CuInTe2 (I-42d), (110) surface; RPBE; adsorption energy of H by RPBE 0.66 eV; adsorption energy of OOH by RPBE 3.959 eV; adsorption energy of H less that of OOH by RPBE -3.30 eV
hexagonal LaCu₅Sn (P6₃/mmc); RPBE; adsorption energy of H by RPBE -0.34 eV